Pmc21 MgZnO₂ doped with 2.6×10^21 cm^-3 Ge on Zn sites (12.5% substitution) (ordered alloy, periodic neutral dopants, undoped r2SCAN lattice, site symmetry m, no SOC) was studied in TASK on r2SCAN geometries (remark: not checked against measurements; the host is distorted throughout the cell; another form is close in energy, and other methods may prefer it), where its calculated band center of the second-lowest in-gap dopant band relative to E_VBM equals 1.53 eV, its calculated E − EV at the bottom of the second-lowest in-gap impurity band equals 1.28 eV, its calculated upper edge of the second-lowest in-gap impurity band relative to the VBM equals 1.65 eV, its occupation of the second in-gap impurity band counted up from the lowest equals 100 %, its localisation on Ge of the next-to-lowest impurity band in the gap equals 26 % and its share on Ge's neighbours of the second-lowest impurity band in the gap equals 50 %.
Within LAK on r2SCAN geometries, SnO₂ (P42/mnm) heavily doped with Se to 1.7×10²¹ cm⁻³ (3.12% substitution of O) (periodic array of neutral dopants, undoped r2SCAN lattice, site symmetry m, no SOC) (remark: not checked against measurements; another form is close in energy, and other methods may prefer it) is found to have a calculated band center of the second-lowest in-gap dopant band relative to E_VBM of 0.75 eV, a calculated E − EV at the bottom of the second-lowest in-gap impurity band of 0.72 eV, a calculated upper edge of the second-lowest in-gap impurity band relative to the VBM of 0.79 eV, an occupation of the second in-gap impurity band counted up from the lowest of 100 %, a localisation on Se of the next-to-lowest impurity band in the gap of 45 % and a share on Se's neighbours of the second-lowest impurity band in the gap of 5 %.